Computed values

HfZrSn<sub>2</sub>S<sub>8</sub> in C2/m, monoclinic, +0.5% strain applied along the [010] axis by PBEsol (remark: doubtful: the gap is so narrow that the bands may be inverted) -> hole mass (harmonic mean over directions) 0.657 m_e